With GGA-PBEsol, we obtain for the Σ3 (441)/(225)[1-10] asymmetric tilt grain boundary in bcc Mo (remark: the same calculation in r2SCAN missed its lab check) a grain boundary energy of 1.834 J/m². Calculations on the gas-phase reaction WF6 + Si(CH3)(OSiH3)3 → W(CH3)F5 + SiF(OSiH3)3 (second reactant: a molecular model of a methyl; surface modeled: a low-k organosilicate) with ωB97M-V//ωB97X-D3(BJ) (remark: not checked against measurements) yield a reaction enthalpy at 298 K of 25.1 kJ/mol, a Gibbs energy of reaction at 100 °C and 1 bar of 12.4 kJ/mol, a Gibbs energy of reaction at 200 °C and 1 bar of 9.6 kJ/mol, a Gibbs energy of reaction at 300 °C and 1 bar of 6.9 kJ/mol and a Gibbs energy of reaction at 400 °C and 1 bar of 4.4 kJ/mol. With r2SCAN-D4/SMD//B3LYP-D4 with no outer waters, we obtain for the aqueous conversion of [Ni(C2H7NO)2(H2O)2]²⁺ (octahedral, triplet, ligand bound by 2 alcohol OH and 2 amine N, protonated at coordinated alcohol O ×2) to [Ni(C2H7NO)2(H2O)3]²⁺ (octahedral, triplet, ligand bound by 1 alcohol OH and 2 amine N, protonated at alcohol O and coordinated alcohol O) (balanced by liquid water; ligand, in any protonation state: ethanolamine) (remark: not checked against measurements) a standard Gibbs energy change at 25 °C of 12.8 kJ/mol. With LAK ΔSCF on r2SCAN geometries, we obtain for an O atom (of a hydroxyl; neighbours In at 2.18 Å (which has 6 O), In at 2.35 Å (6 O), In at 2.36 Å (6 O); H at 0.974 Å; 0.97 Å from the defect) at interstitial H (charge +1; as a hydroxyl; nearest metals In at 2.7 Å, In at 2.8 Å, In at 2.9 Å, In at 2.9 Å and In at 3.0 Å) in a-InGaZnO (In:Ga:Zn = 2:3:1) (remark: a learned potential made the glass; without the cell's charged background, about 0.2 eV higher per unit of positive charge) a core-level O 1s binding-energy shift (relative to its element's mean in the defect-free film) of 1.64 eV. Calculations on the Ga + Sr system (two neutral atoms in free space) (lowest-energy electronic solution found, head-on encounter, energy as E_CM) with scalar-relativistic Hartree-Fock (remark: not checked against measurements) yield a distance of closest approach (at 1000 eV) of 0.611 Å and a distance of closest approach (at 3000 eV) of 0.4261 Å. Calculations on the reaction O-[C4H12NSi]* + Ru(EtCp)2 → O-Ru(EtCp)* + [C4H12NSi]EtCp (Ru(EtCp)2 = bis(ethylcyclopentadienyl)ruthenium) at a full inhibitor layer of bis(dimethylamino)dimethylsilane (bound by SiMe2(NMe2)2 + H* → SiC4H12N* + C2H7N; 2.0 per nm²) on β-Si3N4(0001) with 6.0 OH/nm² and 6.0 NH/nm² (supercell area of 1.50 nm²) with HSE06-D3(BJ)//r2SCAN+rVV10 (remark: not checked against measurements; from a constrained structure, not a true saddle; the slab has a lower form) yield a transition-state energy (relative to the separated reactants) of 8.15 eV and an activation barrier (from the adsorbed state) of 8.82 eV. Calculations on perovskite-phase BaTiO3 with Zr occupying 1 of the Ti sites in 8 formula units (R3m, stress-free) with DD-PBE0 on r2SCAN+rVV10 geometries (remark: not checked against measurements) yield a computed band gap of 4.1 eV. Calculations on the etch step (*Si)3SiH + H2O2(g) → (*Si)2SiH(OH) + *Si(OH) (H2O2 breaking the Si-Si back bond) on Si(111), with one H on each top Si atom (1.15 nm² cell) with RPBE//r2SCAN+rVV10 (remark: not checked against measurements) yield an adsorption energy before reaction (negative if bound) of 0.16 eV and a reaction energy (from the separated reactants to the product) of -2.43 eV. Calculations on Ru(chd)(CO)3 adsorbed on Al-terminated RuAl(100) precovered with 4.3 C2H5 per nm² (1.61 nm² cell, chd: 1,3-cyclohexadiene) with rev-vdW-DF2 yield a shortest bond from adsorbate O to surface Al of 2.09 Å, a longest Ru-C bond length within the adsorbate of 2.24 Å, a longest C-C bond length within the adsorbate of 1.54 Å and a longest C-O bond length within the adsorbate of 1.18 Å. With ωB97M-V//PBE0-D3(BJ), we obtain for the gas-phase reaction Mg(OEt)2 → Mg(OEt) + OEt (remark: not checked against measurements) a bond dissociation enthalpy at 298 K of 391.5 kJ/mol, a Gibbs energy of reaction at 298 K and 1 bar of 341 kJ/mol, a Gibbs energy of reaction at 500 K and 1 bar of 305 kJ/mol and a Gibbs energy of reaction at 700 K and 1 bar of 267 kJ/mol. Calculations on an O atom (bonded to 2 Hf at 1.91 to 1.98 Å with an angle of 155°; 3.1 Å into the amorphous HfO2 from the interface) in a stack of amorphous HfO2 on amorphous Al2O3 with PBEsol ΔSCF on HSE06 geometries (remark: atoms' shifts narrowly missed their lab check; one small model of the interface) yield a core-level O 1s binding-energy shift (relative to the mean line inside the amorphous HfO2) of -0.56 eV, an initial-state part of the O 1s shift (relative to the mean line inside the amorphous HfO2) of -0.59 eV and a final-state (screening) part of the O 1s shift (relative to the mean line inside the amorphous HfO2) of 0.03 eV. With harmonic transition-state theory on r2SCAN+rVV10//rev-vdW-DF2, we obtain for the reaction CH3C(C)CH2* → CH3C(C)CH* + H* on Al-terminated γ-TiAl(110) (remark: the same calculation in rev-vdW-DF2 missed its lab check on barriers; the slab's lower magnetic state isn't used) a log10 of the forward rate constant in s⁻¹ (200 °C) of 6.8, a log10 of the forward rate constant in s⁻¹ (300 °C) of 7.9, a log10 of the forward rate constant in s⁻¹ (400 °C) of 8.6 and a log10 of the backward rate constant in s⁻¹ (300 °C, per site at unit coverages) of 3.1. Calculations on a Zn atom (bonded to 4 O; 3.45 Å from the defect) at an O vacancy holding one H (charge -1; as H on metal; the missing O was bonded to 2 In and 1 Zn; nearest metals Zn at 1.8 Å, In at 2.1 Å, In at 2.3 Å, In at 3.3 Å and In at 3.4 Å) in a-InGaZnO (In:Ga:Zn = 2:1:3) with r²SCAN (remark: not checked against measurements; a learned potential made the glass; metals trap two of the electrons, and in HSE06 such forms are almost never as stable as charge +1; includes a lasting rearrangement of the glass; without the cell's charged background, about 0.2 eV higher per unit of positive charge; with the core hole its sign may differ) yield an initial-state Zn 1s binding-energy shift (relative to its element's mean in the defect-free film) of 0.22 eV and an initial-state Zn 1s binding-energy shift (relative to the same atom without the defect) of 0.09 eV. With ωB97M-V/C-PCM//B3LYP-D4, we obtain for the aqueous oxidation of the Ge-Si bond of GeH-Si at a corner of a ten-atom cage cut from silicon and capped with H, as on a (111) face, with Si elsewhere (a cluster model of SiGe) by peracetic acid (stepwise oxidative pathway, 1 M etchant, 3 added explicit waters) (remark: this method missed its lab check; ωB97M-V's barriers for Ge and SiGe are far above those from measured etch rates) a Gibbs energy barrier at 25 °C (largest rise from the reactants or any minimum reached first) of 129.5 kJ/mol and a log10 of the Eyring rate per bond in s⁻¹ (25 °C, 1 mol/L of etchant) of -9.9. With DD-PBE0, we obtain for an O vacancy holding one H in amorphous Ga-Zn oxide (Ga:Zn = 1:1) (remark: a learned potential made the glass; not checked against measurements) a standard deviation over sites of the reaction energy per H of filling the vacancy from H2 gas (charge 0 when empty and +1 when filled, Fermi level at the conduction band minimum) of 0.29 eV and a standard deviation over sites of the reaction energy per H of filling the vacancy from H2 gas (charge +2 when empty and +1 when filled, Fermi level at the conduction band minimum) of 0.58 eV. With transition-state theory on optB88-vdW//r2SCAN+rVV10, we obtain for (cyclopentadienyl)tris(dimethylamido)hafnium adsorbed on a full inhibitor layer of 1,2,4-triazole (bound by triazole → C2H2N3* + ½ H2; 5.4 per nm²), less one molecule per cell, on Cu (111), bare (10 Pa gas pressure, 1.48 nm² cell) (remark: not checked against measurements; the inhibitors move aside, over an unknown barrier; with estimated vibrations) a log10 of the equilibrium fractional coverage by the intact molecule, ignoring reactions (250 °C) of -0.9. Calculations on the etch step *AsH + HCl(g) → Cl (on 2 Ga) + *AsH-H (HCl splitting its H-Cl bond) on GaAs(100)-(2×2), ending in As dimers with one H each (cell area 1.28 nm²) with transition-state theory on rev-vdW-DF2//r2SCAN+rVV10 (remark: not checked against measurements) yield a log10 of the rate of crossing the barrier in s⁻¹ (from the gas at 1 Torr, per free site, 25 °C) of -4.6, a log10 of the rate of crossing the barrier in s⁻¹ (from the gas at 1 Torr, per free site, 250 °C) of -1.3, a log10 of the rate of crossing the barrier in s⁻¹ (from the gas at 1 Torr, per free site, 600 °C) of 0.6, a log10 of the rate constant of crossing the barrier in s⁻¹ (from the adsorbed state, 25 °C) of 0.3, a log10 of the rate constant of crossing the barrier in s⁻¹ (from the adsorbed state, 250 °C) of 5.4 and a log10 of the rate constant of crossing the barrier in s⁻¹ (from the adsorbed state, 600 °C) of 8.2. Calculations on substitutional Cl at the Si site 4.2 Å below the Ru/Si-terminated CsCl-type RuSi(110) surface with rev-vdW-DF2 (remark: this method missed its lab check on pure metals) yield a substitution energy (Cl taken from gaseous HCl minus ½ H2, Si returned to solid Si) of 4.65 eV. With PBEsol ΔSCF on r2SCAN+rVV10 geometries, we obtain for an I atom (bonded to Hf; accepting 2 H bonds from O; one of 4 alike) of intact adsorbed HfI4 on hydroxylated α-Al2O3(0001), with 15.3 bridging OH per nm² (coverage 0.73 per nm²) (remark: its lab check passed, but had no case like this) a core-level I 3d5/2 binding energy (from the vacuum level of the adsorbate-free surface, calibrated to one measured line) of 622.97 eV. With DFT-LDA, we obtain for w-AlN:Sc with Sc at 33.3% of cation sites, filling adjacent (0001) cation layers successively (fully relaxed Al32Sc16N48 supercell, single-domain) an elastic constant C11 of 310 GPa, an elastic constant C12 of 132 GPa, an elastic constant C13 of 134 GPa, an elastic constant C33 of 254 GPa and an elastic constant C44 of 70 GPa. With HSE, we obtain for As in an interstitial position in rutile SnO2 (Δμ_i = 0 for all elements, relative to the elemental phases) (remark: a lower state may be missing; an unsure finite-size correction; not checked against measurements) a formation energy with Fermi level at valence band top (charge +5) of -5.65 eV. Calculations on a 6-atom Co cluster on θ-TaN(0001), with a full layer of NH in the places of the next N (lowest heaped or upright form) with GGA-PBEsol (remark: an idealized termination) yield a shortest Co-Co distance within the cluster of 2.12 Å, a shortest distance to a surface N atom of 1.88 Å, a net Bader charge on the cluster of 1.05 e, a net Hirshfeld spin moment on the cluster of 7.1 μB and an adhesion energy against the free cluster frozen in this shape (positive if bound) of 5.27 eV. Calculations on the second transition state in the aqueous cleavage of the Si-O bond of Si(OH)2-O in the ring Si(OH)2O(SiH2O)4 (a cluster model of SiO2) by HF2⁻ (3 further explicit waters, etchant at 1 mol/L, associative path; at this point: 2 H transfers) with ωB97M-V/SMD//B3LYP-D4 yield a Si-O Wiberg bond order (bond to the leaving group) of 0.37, an intrinsic atomic orbital charge on the central Si of 1.91 e and an intrinsic atomic orbital charge on the leaving O of -0.90 e. Calculations on a Zn atom (neighbours O at 1.89, 1.94 and 2.16 Å; H at 1.82 Å; nearest metal Zn at 2.83 Å; 1.82 Å from the defect) at an O vacancy holding two H (charge 0; as two H on metals; the missing O was bonded to 1 In and 3 Zn; nearest metals Zn at 1.9 Å, In at 2.0 Å, Zn at 2.1 Å, Zn at 2.9 Å and Zn at 3.1 Å) in amorphous InGaZnO4 of low density (4.75 g/cm³) with HSE06 ΔSCF on r2SCAN geometries (remark: not checked against measurements; a learned potential made the glass) yield a core-level Zn 2p binding-energy shift (relative to its element's mean in the defect-free film) of 0.43 eV. With r²SCAN, we obtain for a free-standing [100] NW (diameter 0.65 nm) of cubic Nb (Im-3m) (periodic cell of 6 atoms, current parallel to the wire, at 300 K) (remark: not checked against measurements; magnetic here, unlike the bulk, perhaps spuriously; functionals differ widely on its moments; its moments gain little, and may vanish with more k-points) a ballistic conductance (Fermi level shifted by -0.2 eV) of 7.38 G₀, a ballistic conductance (Fermi level shifted by -0.1 eV) of 7.60 G₀, a ballistic conductance (Fermi level shifted by +0.1 eV) of 6.08 G₀ and a ballistic conductance (Fermi level shifted by +0.2 eV) of 7.73 G₀. Calculations on the gas-phase dissociative electron attachment e⁻ + GaMe(SiMe3) → Ga(SiMe3)⁻ + CH3 with CCSD(T)//ωB97X-D3(BJ) (remark: not checked against measurements) yield a thermochemical threshold energy at 0 K of 1.24 eV. Calculations on the reactant complex of the gas-phase abstraction Ru(dmpd)2 + OH → Ru(CH3C(CH2)CHC(CH2)CH2)(dmpd) + H2O (doublet; dmpd: 2,4-dimethylpentadienyl) with ωB97M-V//ωB97X-D3(BJ) (remark: not checked against measurements) yield an enthalpy at 298 K relative to the separated reactants of -108.8 kJ/mol. With harmonic transition-state theory on RPBE//rev-vdW-DF2, we obtain for the reaction OH* → H* + O* on Ru(10-15) precovered with 8.9 O per nm² (1.35 nm² cell) (remark: the layer rearranges into a higher form than its reference, and a lower one may exist; the barrier may be too high, as the path starts above the reactants' lowest state; the search may have missed a lower arrangement of the layer) a log10 of the forward rate constant in s⁻¹ (200 °C) of -0.6, a log10 of the forward rate constant in s⁻¹ (300 °C) of 1.8, a log10 of the forward rate constant in s⁻¹ (400 °C) of 3.4 and a log10 of the backward rate constant in s⁻¹ (300 °C, per site at unit coverages) of 9.4. Calculations on the gas-phase dissociation InMe(nBu)⁻ → In(nBu)⁻ + CH3 with ωB97M-V//ωB97X-D3(BJ) (remark: not checked against measurements) yield a dissociation energy at 0 K of 2.27 eV. With scalar-relativistic ωB97M-V, we obtain for an isolated pair of neutral C and As atoms (lowest electronic state found, relative to the separate atoms) (remark: not checked against measurements) an interaction energy (0.9 Å apart) of 52.75 eV, an interaction energy (1 Å apart) of 30.66 eV, an interaction energy (1.1 Å apart) of 16.20 eV, an interaction energy (1.2 Å apart) of 7.011 eV, an interaction energy (1.3 Å apart) of 1.414 eV and an interaction energy (1.4 Å apart) of -1.788 eV. With one-shot HSE06 on r2SCAN+rVV10 orbitals and geometries, we obtain for a slab model of the tetragonal HfO2 (110) surface (P42/nmc, free-standing, 6 cation layers) (top and bottom surfaces each with 2 additional O bonded as peroxide per 26 Å² in-plane cell, indices in the 3.6 × 3.6 × 5.2 Å basis) (remark: this method missed its lab check; the k-mesh can miss a band edge) an ionisation energy (from the bulk band edge, mean of both faces) of 9.20 eV. Calculations on the etch step (*Ge)3GeCl + HF(g) → (*Ge)2GeClF + *GeH (HF breaking the Ge-Ge back bond) on Ge(111), with one Cl on each top Ge atom (1.25 nm² cell) with r2SCAN+rVV10 (remark: not checked against measurements) yield an adsorption energy before reaction (negative if bound) of -0.17 eV and a reaction energy (from the separated reactants to the product) of 0.91 eV.